- C migration along the Σ5 (210)[001] symmetric tilt grain boundary in fcc Ir: PBEsol (remark: the same calculation in r2SCAN missed its lab check) segregation energy from its most stable site in bulk Ir (negative if bound) -1.72 eV